First-principles data

| compound | symmetry | case | method | remark | core-level As 3d binding-energy shift (relative to the perfect crystal) [eV] |
|---|---|---|---|---|---|
| zinc-blende GaAs | F-43m | Si on Ga's site next to interstitial H, charge 0, atom: As with 1 Si at 2.39 Å and 3 Ga at 2.46 to 2.47 Å, 2.4 Å from the defect | HSE06 ΔSCF on r²SCAN geometries | such values missed their lab check; one k-point can split like atoms by about 0.3 eV | 0.15 |
| CuAu-I ordered InGaAs2 | - | Zn substitutional on Ga (Zn(Ga)), In and Ga in alternate (001) planes (the real alloy is mostly random), charge -1, atom: As with 1 Ga at 2.44 Å, 1 Zn at 2.47 Å and 2 In at 2.60 Å, 2.5 Å from the defect | PBEsol ΔSCF on r²SCAN geometries | such values missed their lab check; one k-point can split like atoms by about 0.3 eV | -0.42 |